{"compound": "the gas-phase dissociative electron attachment e⁻ + HfCl3(SMe) → HfCl2(SMe)⁻ + Cl", "method": "PBE0-D3(BJ)//ωB97X-D3(BJ)", "remark": "not checked against measurements; a ground state's spin is unsure", "minimum energy thermochemically required for the reaction at 0 K [eV]": 4.29}